DFT results

r2SCAN+rVV10 run on C₁₆H₂₀CaO₁₂P₂ (P1̄, no. 2) finished: Pugh's ductility index (B/G) = 2.06, longitudinal elastic wave velocity (vl) = 4.48 km s⁻¹, transverse sound velocity = 2.43 km s⁻¹, Debye velocity = 2.71 km s⁻¹, T_Debye = 381 K, minimum lattice thermal conductivity κ_min = 1.2 W/m·K
r²SCAN run on ordered Ba₀.₅Sr₀.₅ (P2₁/m, no. 11) (remark: metallic, and in good metals electrons carry most of the heat) finished: Pugh's ductility index (B/G) = 1.51, longitudinal elastic wave velocity (vl) = 2.47 km s⁻¹, transverse sound velocity = 1.46 km s⁻¹, Debye velocity = 1.62 km s⁻¹, T_Debye = 122 K, minimum lattice thermal conductivity κ_min = 0.19 W/m·K
r²SCAN run on Sr₃Cu₃(PO₄)₄ (P2₁/c, no. 14) finished: Pugh's ductility index (B/G) = 1.77, longitudinal elastic wave velocity (vl) = 5.59 km s⁻¹, transverse sound velocity = 3.17 km s⁻¹, Debye velocity = 3.52 km s⁻¹, T_Debye = 444 K, minimum lattice thermal conductivity κ_min = 1.2 W/m·K
r²SCAN run on Mn₄FeGe (Cmmm, no. 65) (remark: metallic, and in good metals electrons carry most of the heat) finished: Pugh's ductility index (B/G) = 1.79, longitudinal elastic wave velocity (vl) = 5.03 km s⁻¹, transverse sound velocity = 2.85 km s⁻¹, Debye velocity = 3.17 km s⁻¹, T_Debye = 397 K, minimum lattice thermal conductivity κ_min = 1.1 W/m·K
r²SCAN run on Y6Ru5Au (Immm) (remark: metallic, and in good metals electrons carry most of the heat) finished: Pugh's ductility index (B/G) = 2.39, longitudinal elastic wave velocity (vl) = 4.58 km s⁻¹, transverse sound velocity = 2.37 km s⁻¹, Debye velocity = 2.66 km s⁻¹, T_Debye = 291 K, minimum lattice thermal conductivity κ_min = 0.70 W/m·K
r²SCAN run on La₄PdCu₃ (Pmm2, no. 25) (remark: metallic, and in good metals electrons carry most of the heat) finished: Pugh's ductility index (B/G) = 5.47, longitudinal elastic wave velocity (vl) = 3.08 km s⁻¹, transverse sound velocity = 1.18 km s⁻¹, Debye velocity = 1.34 km s⁻¹, T_Debye = 136 K, minimum lattice thermal conductivity κ_min = 0.35 W/m·K
r²SCAN run on NdAl₂Ge₂ (P3̄m1, no. 164) (remark: metallic, and in good metals electrons carry most of the heat) finished: Pugh's ductility index (B/G) = 1.90, longitudinal elastic wave velocity (vl) = 4.97 km s⁻¹, transverse sound velocity = 2.77 km s⁻¹, Debye velocity = 3.08 km s⁻¹, T_Debye = 329 K, minimum lattice thermal conductivity κ_min = 0.75 W/m·K
r2SCAN+rVV10 run on Ba2SrYS4 (P2/m) (remark: metallic, and in good metals electrons carry most of the heat) finished: Pugh's ductility index (B/G) = 1.67, longitudinal elastic wave velocity (vl) = 4.98 km s⁻¹, transverse sound velocity = 2.87 km s⁻¹, Debye velocity = 3.19 km s⁻¹, T_Debye = 315 K, minimum lattice thermal conductivity κ_min = 0.65 W/m·K